Q: What does HSE06 give for LiAlO2 (space group No. 33)?
A: The calculated lowest direct bandgap is 7.10 eV.